## amorphous InGaZnO4 of low density (5.53 g/cm³), In atom (bonded to 4 O; 3.54 Å from the defect) at an O vacancy (charge 0; the missing O was bonded to 1 In, 1 Ga and 2 Zn; nearest metals Ga at 1.6 Å, Zn at 1.8 Å, In at 2.2 Å, Zn at 2.6 Å and Ga at 3.5 Å)
r2SCAN results
remark: not checked against measurements; a learned potential made the glass; with the core hole its sign may differ
In 1s BE shift (initial state only) vs. mean In BE of the defect-free film: 0.13 eV
initial-state ΔBE(In 1s) vs. the same atom without the defect: -0.01 eV